Within HSE06, Ti4SiC2S(11-20) in P-6m2, No. 187 (4.6 Å thick) is found to have a density of states N(E) averaged over approximately EF ± 0.2 eV of 0.234 states/eV per atom.
MnPd4(110) in I4/m, No. 87 (4.3 Å thick) was studied in N12 (remark: not the ground state), where its work function equals 4.42 eV.
The Ti_{Ta}^{0} defect in Ba3Ta2TiO9 in P-3m1, No. 164 (45-atom supercell) was studied in r²SCAN, where its density of states N(E) averaged over approximately EF ± 0.4 eV equals 0.251 states/eV per atom.
Bi2In2Sb2Te9 in C2/m, No. 12 was studied in HSE06+D3(BJ), where its theoretical direct gap Eg,dir equals 0.622 eV.
Within SevenNet-l3i5 (machine-learned potential), Sb substituting for Ge in Zn2GeO4 in R-3 (1 in 6) is found to have a ΔE_sub of 2.09 eV.
The S_{O} defect (site 5 of 6) in monoclinic SrNb2O6 (site fraction 1/24) was studied in HSE06, where its unit-cell parameter a equals 7.739 Å, its cell parameter along the b axis equals 5.682 Å, its length of lattice vector c equals 11.21 Å, its average distance from the impurity site to the 2 nearest atoms equals 2.365 Å and its ΔV/V (per-atom volumes) equals 3.585 %.
Within HSE06, a neutral C vacancy (next to 6 Nb) in Hf2TaNb3C6 in P-3m1 (48-atom cell, from the pure elements) (remark: doubtful: it includes the strain energy of another functional's geometry) is found to have an E_form of 0.08 eV.
LiBaP(11-20) in P-6m2, No. 187 (17.5 Å thick) was studied in WC, where its theoretical bandgap equals 0.68 eV.
Within DD-r2SCANH, a substitutional vanadium impurity at the Ti site (site 2 of 2) in HfTi2SiO8 in Cmm2, No. 35 (site fraction 1/4) is found to have a theoretical largest Eg near the Fermi energy of 2.930 eV, a theoretical gap between the highest occupied and lowest unoccupied levels of 2.930 eV, a total magnetization of the cell of 1 Bohr magnetons and a maximum atom-resolved spin moment of 0.976 Bohr magnetons.
Within HISS, the (0001) surface of Ag3ZnIn3 in P63/mmc (4.5 Å film) (remark: doubtful: it includes the strain energy of another functional's geometry) is found to have a surface energy γ of 0.71 J/m^2.
Within MACE-MPA-0 (machine-learned potential), ordered Sr0.75Ca0.25ZnO2 in Pm, No. 6 is found to have a G_Hill of 49.04 GPa, a Young's modulus (Voigt–Reuss–Hill average) of 123.2 GPa, a highest Gamma-point phonon wavenumber of the calculated cell of 581.6 1/cm, an enthalpy of mixing ΔH_mix from the Pnma end members SrZnO2 and CaZnO2 of 7.881 meV per atom, a Hill-averaged Poisson ratio of 0.257 and a longitudinal wave velocity of the polycrystalline aggregate of 5.376 km/s.
The (10-10) surface of CrPdAs in P-62m (5.6 Å film) was studied in PBEsol, where its total magnetic moment per atom equals 1.06 μB per atom.
The Ag_{Ir} defect in TiIr2Al8 in Immm, No. 71 (site fraction 1/6) was studied in PBEsol, where its ΔE_sub equals 2.23 eV.
Within N12, ZrCo4Ge6 in I-42m, No. 121 (remark: doubtful: it includes the strain energy of another functional's geometry) is found to have an E_f of -0.49 eV atom⁻¹.
Mg3IrAu2 in P4/mmm, No. 123 was studied in r²SCAN, where its unit-cell parameter a equals 3.135 Å, its length of lattice vector c equals 10.09 Å, its D_calc equals 11.04 g/cm3, its mean nearest-neighbour (NN) spacing equals 2.756 Å and its closest atom–atom distance equals 2.674 Å.
CaPd2SiP(100) in I4mm, No. 107 (4.1 Å thick) was studied in LDA, where its density of states N(E) averaged over approximately EF ± 0.2 eV equals 0.469 states/eV per atom.
The Os_{Fe} defect in Sc3FeC3 in Cmcm, No. 63 (site fraction 1/4) was studied in PBEsol+DMFT, where its largest lasting magnetic moment of any d shell in the paramagnetic regime equals 0.734 Bohr magnetons and its largest instantaneous d-electron local moment equals 1.832 Bohr magnetons.
ordered PbSe0.75Te0.25 in C2/m, No. 12 was studied in HSE06, where its theoretical largest Eg near the Fermi energy equals 0.814 eV and its theoretical gap between the highest occupied and lowest unoccupied levels equals 0.814 eV.
Within r2SCAN+D3(BJ), the Bi_{Au} defect in Ca2AuN in Cmcm, No. 63 (doped with 25% bismuth) (remark: doubtful: the moment doesn't fit the electron count, so bands are partly filled on this k-mesh) is found to have a total magnetization of the cell of 1.039 Bohr magnetons and a maximum atom-resolved spin moment of 0.145 Bohr magnetons.
Within HSE06, the V_{O}^{0} defect in Sr7Bi3O2 in I4/mmm, No. 139 (24-atom supercell) is found to have a density of states N(E) averaged over approximately EF ± 0.4 eV of 0.449 states/eV per atom.
Sc3Ru2Ni in P4/mmm, No. 123 was studied in PBEsol, where its density of states N(E) averaged over approximately EF ± 0.4 eV equals 0.546 states/eV per atom, its G_Hill equals 64.31 GPa, its Young's modulus (Voigt–Reuss–Hill average) equals 167.7 GPa, its elastic modulus C11 equals 261.9 GPa, its elastic modulus C12 equals 84.66 GPa and its elastic modulus C13 equals 85.14 GPa.
ordered Sr0.5Ca0.5Pt3Ga2 in P6/mmm, No. 191 was studied in AM05, where its average volume per atom equals 17.7 Å3/atom.
A neutral Ag vacancy (site 1 of 2) in Au12Ag3Zn in P4/mmm (32-atom cell) was studied in PBEsol, where its density of states N(E) averaged over approximately EF ± 0.4 eV equals 0.287 states/eV per atom.
Ti2TaRu6Al3(10-10) in P-3m1, No. 164 (11.1 Å thick) was studied in PBEsol, where its density of states N(E) averaged over approximately EF ± 0.2 eV equals 0.482 states/eV per atom.